r2SCAN gives hexagonal In3Pd2Hf3 (space group P-62m) a formation energy of -0.51 eV/atom.